Simulation summary

crystal & case & method & remark & solute segregation energy, referenced to an interstitial site in bulk Ru (negative values favour segregation) [eV] \\
\hline
C at the (10-12)[1-210] symmetric tilt grain boundary in hcp Ru & substituting for Ru 3.1 Å from the boundary plane, one solute atom per 0.69 nm² & DFT (r2SCAN) & this method missed its lab check & 1.10 \\